{"formula": "α-cristobalite SiO₂(101) with 4.9 Q³ silanols/nm²", "case": "surface O atom (bonded to Si, and to Si of the adsorbate; 0.4 Å below the adsorbate-free surface's top heavy atom) beside the adsorbed product of the step Si-O-H* + HfCl4 → Si-O-HfCl3* + HCl (earlier: SiCl4 binds at O-H and loses Cl as HCl, then H2O replaces the grafted group's Cl with OH, releasing HCl (three times)), coverage 0.61 × 10¹⁴ cm⁻²", "xc": "r2SCAN on r2SCAN+rVV10 geometries", "remark": "the product may have lower forms", "ground-state QTAIM charge of O [e]": -1.63, "final-state Bader charge of O, including the core-hole charge [e]": -0.90}
{"formula": "InGaZnO₄ (amorphous, bare surface)", "case": "O atom (bonded to H and C, and to Zn of the surface; donating an H bond to O) of intact adsorbed MeOH, coverage 0.86 × 10¹⁴ cm⁻²", "xc": "r2SCAN on r2SCAN+rVV10 geometries", "remark": "one small patch, and a learned potential made the glass", "ground-state QTAIM charge of O [e]": -1.23, "final-state Bader charge of O, including the core-hole charge [e]": -0.74, "Bader electrons gained by the adsorbate upon core-hole creation (overestimates the charge transfer)": 0.22}
{"formula": "monoclinic HfO₂", "sg": "P2₁/c, no. 14", "case": "tungsten dopant on a hafnium site complexed with a hafnium vacancy, net charge -2 e", "xc": "r²SCAN", "q_Bader(O) for one atom 1.2 Å from the defect center [e]": -1.03, "q_Bader(O) for one atom 1.4 Å from the defect center [e]": -1.01, "q_Bader(O) for one atom 2.4 Å from the defect center [e]": -1.19, "q_Bader(O) for one atom 2.6 Å from the defect center [e]": -1.19, "q_Bader(O) for one atom 2.7 Å from the defect center [e]": -1.34, "q_Bader(O) for one atom 2.8 Å from the defect center [e]": -1.27}
{"formula": "hydroxylated (0001) surface of α-Al₂O₃ with a bridging OH density of 15.3 nm⁻²", "case": "O atom (bonded to C and Sn; accepting an H bond from O; one of 4 alike) of intact adsorbed Sn(OMe)4, coverage 0.73 × 10¹⁴ cm⁻²", "xc": "r2SCAN on r2SCAN+rVV10 geometries", "ground-state QTAIM charge of O [e]": -1.18, "final-state Bader charge of O, including the core-hole charge [e]": -0.70, "Bader electrons gained by the adsorbate upon core-hole creation (overestimates the charge transfer)": 0.13, "range of initial-state O 1s core-level shifts among like atoms (max − min) [eV]": 0.13}
{"formula": "monoclinic ZrO2", "sg": "P21/c", "case": "Ge on Zr's site next to interstitial F, charge -3, atom: O with 1 Ge at 1.94 Å, 2 Zr at 2.07 to 2.12 Å and 1 F at 2.47 Å, 1.9 Å from the defect", "xc": "r²SCAN", "O Bader charge q (ground state) [e]": -1.30, "defect-induced change in the Bader charge on oxygen [e]": 0.00}
{"formula": "bixbyite In2O3", "sg": "Ia-3", "case": "C on O's site next to Ga on In's site, charge +2, on the In site with 6 O at 2.13 to 2.23 Å, atom: O with 1 C at 1.28 Å and 2 In at 2.26 to 2.40 Å, 1.3 Å from the defect", "xc": "r²SCAN", "O Bader charge q (ground state) [e]": -1.30, "defect-induced change in the Bader charge on oxygen [e]": -0.01}